Computed values

RPBE run on Cu at the Σ3 (112)[1-10] symmetric tilt grain boundary in fcc Al, 1.28 solute atoms per nm² (remark: the same calculation in r2SCAN missed its lab check) finished: lowest segregation energy E_seg,min with respect to the most stable solute site in bulk Al (negative if bound) = -0.20 eV